Computed values

Y-Au-In compound Y₃Au₂In (P4/mmm, No. 123), (100) plane strained biaxially by +2% by WC → density of states within about 0.2 eV of the Fermi energy 0.714 states/eV per atom, total energy per atom referenced to zero strain 5.964 meV per atom, mean biaxial stress (tension positive) 1.912 GPa
TlInCd₂F₄Cl₂ (I4mm, No. 107), under 4 GPa by DD-r2SCANH → theoretical bandgap 3.69 eV
Ta₂Nb₂AsN₃ (Pmm2, No. 25) by HSE06 hybrid DFT → atomic volume 12.2 Å³/atom
ZnAlBO₄ (I-4, No. 82) by DFT (PBEsol) → theoretical E_g (direct) 4.331 eV
Sr₂MgSb₂ (strontium magnesium antimonide) (Cmc2₁, No. 36) by DFT (PBEsol) (remark: without LO-TO splitting) → highest-frequency Γ mode without LO–TO splitting 253 cm-1
Nb3W5 (Im-3m) by PET-MAD-S 1.6 (machine-learned potential) (remark: without LO-TO splitting) → highest-frequency Γ mode without LO–TO splitting 223 cm-1
Ni₂Ga₂Si (nickel gallium silicide) (P-3m1, No. 164) by DFT-LDA → min. optical phonon freq. at Γ (imag. as negative) 143.9 cm-1
ordered Cd₀.₆Hg₀.₄S₀.₈Te₀.₂ (R3m, No. 160) by Stillinger-Weber (force field) → stiffness matrix element C44 25.73 GPa, Poisson's ratio (Hill) 0.293, longitudinal wave velocity of the polycrystalline aggregate 3.930 km/s, S-wave velocity of the polycrystalline material 2.127 km/s, Θ_D (elastic) 237.3 K
ordered Hf₂Ta₀.₅Nb₀.₅C₃ (C2/m, No. 12) by HSE06 hybrid DFT → min. optical phonon freq. at Γ (imag. as negative) 108.1 cm-1
CaMg₂H₆ (calcium magnesium hydride) (P4/mmm, No. 123), (110) plane strained biaxially by +0.8% by r2SCAN meta-GGA → total energy per atom referenced to zero strain 0.509 meV per atom, mean biaxial stress (tension positive) 0.858 GPa
Ta2Fe3Mn (R-3m) by r2SCAN meta-GGA → min. optical phonon freq. at Γ (imag. as negative) 134.5 cm-1
Mn2Co3In (Cmmm) by r2SCAN meta-GGA → atomic volume 13.1 Å³/atom